BrHNa2O (010) surface in #11, 7.4 Å slab
functional: r2SCAN
CBM depth below vacuum: 1.66 eV